First-principles data

BN (boron nitride) [Fmm2], free-standing 2D crystal, 5 layers thick | LDA | hole mass (harmonic mean over directions): 0.907 m_e
La (lanthanum), (0001) slab, roughly 9 Å in thickness, outermost La sites occupied by Ca | PBE | mean distance to the nearest neighbour: 3.770 Å | height between the outermost atoms: 6.142 Å | distance from a replaced site to the nearest atom of the rest of the film: 3.770 Å
Si2GeSn [P3m1], (11-20) surface, 4.1 Å film, hydrogen-capped | PBE | ionization energy: 5.46 eV
Ga3AlSbPAs2 [Pm] | PET-OMat-S (machine-learned potential) | volume: 24.4 Å³/atom
Mn3Fe2RuAs3 [Amm2] | LDA (remark: doubtful: it includes the strain energy of another functional's geometry) | energy of mixing from MnFeAs and MnRuAs in the P-62m structure: 5.055 meV/atom
Se [C2] | PBE+D3(BJ) | lattice constant a: 7.032 Å | lattice constant b: 4.062 Å | lattice constant c: 5.133 Å | density: 5.366 g/cm³ | mean distance to the nearest neighbour: 2.444 Å | mean distance from Se to its 2 nearest neighbours: 2.444 Å; vs experiment: Se (phase not stated): density 4.8 g/cm³ (given as specific gravity)
In2PAs [R3m], (11-20) surface, 8.5 Å film | r2SCAN | ionization energy: 5.30 eV
CdCl2 (cadmium chloride) [R-3m], free-standing 2D crystal, 2 layers thick | HSE06@PBE | electron affinity: 3.81 eV
TiW [Cmmm], neutral W vacancy, 32-atom cell, W-rich | PET-MAD-S 1.6 (machine-learned potential) | defect formation energy: 3.55 eV
ordered PtSe0.25S1.75 [P3m1] | PET-OMat-S+D3(BJ) (machine-learned potential) | lowest optical phonon at the zone centre (negative if imaginary): 114.7 cm⁻¹
HfSSe [P3m1], free-standing 2D crystal, layer count 1 | rSCAN (remark: doubtful) | electron affinity: 5.02 eV
MnBi2Te4 [R-3m], free-standing 2D crystal, 2 layers thick | r2SCAN+D3(BJ) | cleavage energy: 0.31 J/m2
WC (tungsten carbide) [Cmcm], (001) surface, d_slab = 4.5 Å | PBEsol | mean distance to the nearest neighbour: 2.000 Å | distance between the film's outermost nuclei: 2.990 Å | shortest distance between two atoms: 1.959 Å
Sn2Pt2S7Se [Cm], free-standing 2D crystal, 2 layers thick | r2SCAN+D3(BJ) | cleavage energy: 0.32 J/m2
Cs3Rb3O2Br2 [Fmmm] | PBE | volume: 37.8 Å³/atom
TiCrCl6 [C2], free-standing 2D crystal, 2 layers thick | rev-vdW-DF2 | largest spin moment on one atom: 2.988 μB